Task: estimate the HSE06 on r2SCAN geometries result for a Ga atom (bonded to 4 O; 3.94 Å from the defect) at an O vacancy holding two H (charge 0; as two H on metals; the missing O was bonded to 4 In; nearest metals In at 2.1 Å, In at 2.3 Å, In at 2.3 Å, In at 2.5 Å and Zn at 3.5 Å) in a-InGaZnO4 at a low density of 5.53 g/cm³ (remark: such values missed their lab check; a learned potential made the glass; the structure isn't a minimum in HSE06).
Answer: quadrupole coupling C_Q of ⁷¹Ga -12.4 MHz